Formula, System, Theory, Remark, Result
amorphous In-Ga oxide (In:Ga = 1:1), "O atom (bonded to 2 In and 1 Ga; 2.71 Å from the defect) at interstitial H (charge +1; as a hydroxyl; nearest metals In at 2.6 Å, Ga at 2.8 Å, In at 2.8 Å, Ga at 3.0 Å and Ga at 3.0 Å)", r2SCAN, such values missed their lab check; a learned potential made the glass, ¹⁷O quadrupole coupling constant (C_Q) 4.14 MHz; electric-field-gradient (EFG) asymmetry η 0.51
scission of AlH2I* into AlHI* and H* on γ-TiAl(110) terminated by Al, -, optB88-vdW//rev-vdW-DF2, this method puts whole depositions too far uphill; a bond is so stretched that an adsorbate may be little more than its pieces, "energy change of the surface reaction, each species adsorbed on its own -0.26 eV"
non-crystalline In–Ga–Zn oxide with [In]:[Ga]:[Zn] = 3:1:1, "O atom (bonded to 3 In and 1 Ga; 2.35 Å from the defect) at an O vacancy (charge +2; the missing O was bonded to 2 In, 1 Ga and 1 Zn; nearest metals Zn at 2.1 Å, In at 2.4 Å, Ga at 2.5 Å, In at 2.7 Å and Zn at 3.3 Å)", r2SCAN, such values missed their lab check; a learned potential made the glass; includes a lasting rearrangement of the glass, ¹⁷O quadrupole coupling constant (C_Q) -3.22 MHz; electric-field-gradient (EFG) asymmetry η 0.42
α-cristobalite SiO2(101) surface with a coverage of 4.9 F/nm², "etch step (*O)SiF3 + CF2(g) → SiF3-CF2-*O (CF2 inserting into the Si-O back bond; once the site has reacted with 2 HF), lateral cell size: 1.63 nm²", RPBE//r²SCAN+rVV10, r2SCAN+rVV10 missed its lab check on barriers, activation energy from the adsorbed state 1.04 eV; transition-state energy relative to the separated reactants 0.97 eV; reverse barrier 1.48 eV
aqueous-phase conversion of [Fe(H2O)6]³⁺ to [Fe(C5H7O2)(H2O)4]²⁺ by uptake of C5H7O2⁻ and loss of 2 H2O, "ligand, in any protonation state: acetylacetonate", r²SCAN-D4/SMD//B3LYP-D4 with no outer waters, the same calculation in ωB97M-V/SMD missed its lab check; the method's mean absolute error on like measurements is 8.8 log units, log₁₀ K_bind (25 °C) 28.8
diamond cubic Si, "chromium at an interstitial site (Cr_i), charge +1, spin 5/2, about Td symmetry, nucleus: Si with 4 Si at 2.35 to 2.36 Å, 4.53 Å from the atom with the most spin, mean of 12 alike", DD-PBE0 on HSE06 geometries, -, net spin within the atom's Voronoi cell 0.009 electrons
reaction MoHCp(CO)3* + O* → MoH(CO)3* + cyclo[CH(O)CHCHCHCH]* on Mo(110), -, harmonic transition-state theory on optB88-vdW//rev-vdW-DF2, "the same calculation in rev-vdW-DF2 missed its lab check on barriers; only an estimate, as no saddle converged", "log10 of the forward rate constant in s⁻¹ at 200 °C, per site at unit coverages -18.9; log10 of the forward rate constant in s⁻¹ at 300 °C, per site at unit coverages -13.3; log10 of the forward rate constant in s⁻¹ at 400 °C, per site at unit coverages -9.4; log10 of the backward rate constant in site⁻¹ s⁻¹ at 300 °C and unit coverages -0.3"
amorphous phase of InGaZnO4, "reaction In-O + H2O → In-OH + H-O of one molecule with one In-O bond, at one 2.27 Å bond picked as typical, with the attacked In bonded to 6 O, and the leaving O to 2 Ga, 1 Zn and 1 In at angles of 95°, 96° and 96° to the bond, before the molecule comes", r²SCAN+rVV10, a learned potential made the glass, QTAIM charge of the attacked In center 1.95 e; AIM charge on the departing oxygen atom -1.31 e
reaction Ir(MeCp)(chd)* + O* → Ir(chd)* + cyclo[C(CH3)(O)CHCHCHCH]* on Ir(111), "chd: 1,3-cyclohexadiene", harmonic transition-state theory on RPBE//rev-vdW-DF2, "the path may rise further; only an estimate, as no saddle converged", "log10 of the forward rate constant in s⁻¹ at 200 °C, per site at unit coverages 3.2; log10 of the forward rate constant in s⁻¹ at 300 °C, per site at unit coverages 4.8; log10 of the forward rate constant in s⁻¹ at 400 °C, per site at unit coverages 6.0; log10 of the backward rate constant in site⁻¹ s⁻¹ at 300 °C and unit coverages -11.7"
decomposition of adsorbed SiI2N(C(CH3)(NCH(CH3)2))(CH(CH3)2) to adsorbed SiIN(C(CH3)(NCH(CH3)2))(CH(CH3)2) and an adsorbed iodine atom on the silicon-terminated (111) surface of NiSi2, -, harmonic transition-state theory on RPBE//rev-vdW-DF2, -, decadic logarithm of the forward rate coefficient in s⁻¹ at 200 °C 7.9; decadic logarithm of the forward rate coefficient in s⁻¹ at 300 °C 8.7; decadic logarithm of the forward rate coefficient in s⁻¹ at 400 °C 9.3; log10 of the backward rate constant in site⁻¹ s⁻¹ at 300 °C and unit coverages 2.8
"gallium zinc oxide (amorphous, 1 Ga per 2 Zn)", "O atom (bonded to 1 Ga and 3 Zn at 1.85 to 2.02 Å), pristine, quenched model 1", HSE06 on r²SCAN geometries, such values missed their lab check; a learned potential made the glass, ¹⁷O quadrupole coupling constant (C_Q) 2.04 MHz
amorphous In2O3, "reaction In-O + HF → In-F + H-O of one molecule with one In-O bond, at one 2.18 Å bond picked as typical, with the attacked In bonded to 6 O, and the leaving O to 4 In at angles of 102°, 104° and 128° to the bond", PBE0-D3(BJ) on r²SCAN+rVV10 geometries, the same calculation in r2SCAN+rVV10 missed its lab check on reaction energies; a learned potential made the glass; other bonds change too; the search is unsure in glasses with a metal; the molecule falls apart with no barrier, overall reaction energy from the free gas molecule and guest-free glass to the product (negative if downhill) 0.14 eV
gaseous BMe2(OH), name: hydroxydimethylborane, binary-encounter-Bethe (BEB) theory on Hartree-Fock orbitals with an ωB97M-V threshold, not checked against measurements, total electron ionization (EI) cross-section maximum 9.22 Å²; incident electron energy at maximum ionization cross section 80 eV
polar orthorhombic (Pca21) ZrO2 with Al on 6.25% of the cation sites and compensating vacancies on 1.56% of the O sites, "(001) film at -2% biaxial strain, one quasi-random Zr30Al2O63 cell", LDA, not checked against measurements, "average clamped static dielectric constant 25.8; static dielectric constant normal to the film at fixed strain 32.0; direction-averaged optical permittivity 5.39; long-axis (a) static dielectric constant, strain-clamped 20.3; constant-strain static dielectric constant, b-axis component 25.1; ε_cc(0) at fixed strain, c being the polar axis 32.0"
the gas-phase reaction P(tBu)3 → P(tBu)2 + tBu, -, a collision-limit estimate on ωB97M-V//PBE0-D3(BJ), not checked against measurements, log₁₀ of the upper-bound high-pressure-limit rate coefficient in s⁻¹ at 200 °C -3.2; log₁₀ of the upper-bound high-pressure-limit rate coefficient in s⁻¹ at 300 °C 1.1; log₁₀ of the upper-bound high-pressure-limit rate coefficient in s⁻¹ at 400 °C 4.1
the reaction CH2CHC* → CHCHC* + H* on Ru(10-15), -, harmonic transition-state theory on optB88-vdW//rev-vdW-DF2, the same calculation in rev-vdW-DF2 missed its lab check on barriers, decadic logarithm of the forward rate coefficient in s⁻¹ at 200 °C 10.3; decadic logarithm of the forward rate coefficient in s⁻¹ at 300 °C 10.8; decadic logarithm of the forward rate coefficient in s⁻¹ at 400 °C 11.2; log10 of the backward rate constant in site⁻¹ s⁻¹ at 300 °C and unit coverages 7.4